Compound	System	Theory	Remark	Result
an O vacancy with added 2 H near the interface of amorphous Al2O3 on amorphous InGaZn4O7	2.2 Å into the amorphous InGaZn4O7 from interface 1	hybrid DFT (HSE06)	one site in one model; not checked against measurements	E_bind(2 H) referenced to free atoms, positive for binding, q = +1 for both initial and final states 3.97 eV; E_bind(2 H) referenced to free atoms, positive for binding, q = 0 for both initial and final states 4.88 eV; energy released on binding 2 free H atoms, for EF = E_CBM of amorphous InGaZn₄O₇ 4.88 eV
model 2 of an O vacancy with added 2 H near the a-SiO₂/a-InGaZnO₄ interface	1.8 angstroms inside the SiO₂ (amorphous) from interface 2	HISS	one site in one model; the passivant doesn't stay bonded at the defect; its depth differs with its charge; not checked against measurements	binding energy of 2 H relative to free atoms (positive = bound), with the Fermi level at the valence band maximum of amorphous InGaZnO₄ 10.69 eV; total binding energy with respect to 2 isolated H atoms (positive = stable), Fermi level at the middle of the a-InGaZnO₄ band gap 7.14 eV